According to r2SCAN, SnCdS2 in P4/mmm (+3% uniaxial strain along [100]) has a density of states within about 0.2 eV of the Fermi energy of 0.157 states/eV per atom, a mean Fermi velocity ⟨vF⟩ of 6.802 10⁵ m/s, an energy relative to the unstrained structure of 3.800 meV/atom and a longitudinal stress in uniaxial tension (+) or compression (−) of 1.999 GPa. At the PBEsol level, monoclinic IrTi3Si4 in Pm, #6 (under uniaxial strain of -2.25% in the [100] direction, other dimensions fixed) shows a density of states within about 0.2 eV of the Fermi energy of 0.602 states/eV per atom. According to PBEsol, epsilon-SnAg3 in Pmmn, #59 ((001) in-plane biaxial strain of -1.2%) (remark: doubtful: the k-mesh, or the interpolation on it, may be too coarse) has a density of states within about 0.2 eV of the Fermi energy of 0.274 states/eV per atom. At the WC level, orthorhombic Mo2VSi6 in Fmmm, #69 ((100) in-plane biaxial strain of +3%) shows a density of states within about 0.2 eV of the Fermi energy of 0.363 states/eV per atom. According to r²SCAN+rVV10, orthorhombic IrRu3 in Imm2, #44 ((100) in-plane biaxial strain of +0.8%) has a density of states within about 0.2 eV of the Fermi energy of 0.773 states/eV per atom and a mean Fermi velocity ⟨vF⟩ of 6.182 10⁵ m/s. According to PBE, orthorhombic WTiSi4 in Cmmm, #65 has a density of states within about 0.2 eV of the Fermi energy of 0.371 states/eV per atom. At the PBE level, trigonal Ba2SiVS6 in P-3m1, #164 shows a density of states within about 0.2 eV of the Fermi energy of 0.363 states/eV per atom, a degree of spin polarisation around EF of 97.67 % and a max. atomic spin moment ms of 1.233 Bohr magnetons. According to PBE, hexagonal Cu3Co5 in P-6m2, #187 (same cell size and shape as Co5Pd3) has a density of states within about 0.2 eV of the Fermi energy of 0.900 states/eV per atom, a degree of spin polarisation around EF of -63.11 % and a max. atomic spin moment ms of 1.752 Bohr magnetons. At the GFN1-xTB (tight binding) level, rhombohedral ordered Sn0.1Si0.4Ge0.5 in R3m, #160 ((0001) in-plane biaxial strain of -0.75%) shows a density of states within about 0.2 eV of the Fermi energy of 0.060 states/eV per atom, an energy relative to the unstrained structure of 1.314 meV/atom and a ⟨σ∥⟩ (tension positive) of -1.060 GPa. At the AM05 level, T′-La2PdO4 in I4/mmm (remark: doubtful) shows a density of states within about 0.2 eV of the Fermi energy of 0.356 states/eV per atom. According to revPBE, Ga2PSb in P4/mmm has a density of states within about 0.2 eV of the Fermi energy of 0.530 states/eV per atom. According to AM05, monoclinic MoVSi4 in C2/m, #12 has a density of states within about 0.2 eV of the Fermi energy of 0.351 states/eV per atom. At the r²SCAN+rVV10 level, AlB3Sb4 in P-6m2 (remark: doubtful) shows a density of states within about 0.2 eV of the Fermi energy of 0.059 states/eV per atom. According to r2SCAN, rhombohedral CuRh3WTa in R3m, #160 (same cell size and shape as TaWCo3Cu) has a density of states within about 0.2 eV of the Fermi energy of 0.835 states/eV per atom. At the PBEsol level, LaRu3As2 in P6/mmm (-1.6% biaxial strain in the (0001) plane) shows a density of states within about 0.2 eV of the Fermi energy of 0.649 states/eV per atom and a ⟨σ∥⟩ (tension positive) of -4.807 GPa. At the PBEsol level, orthorhombic WIrO5 in Amm2, #38 (+1.6% biaxial (001) strain at constant perpendicular cell length) shows a density of states within about 0.2 eV of the Fermi energy of 0.287 states/eV per atom, an energy relative to the unstrained structure of 12.56 meV/atom and a ⟨σ∥⟩ (tension positive) of 9.385 GPa.